Computed values

PBEsol run on Zr2Ag (#139), (001)-plane biaxial strain: +1.5% finished: theoretical band gap = 0.00 eV
PBEsol run on zinc-blende CdSe (remark: without LO-TO splitting) finished: maximum zone-center phonon frequency (no LO-TO splitting) = 167 cm^-1 [measured: zone-centre TO phonon = 169 cm⁻¹ (zincblende, 300 K)]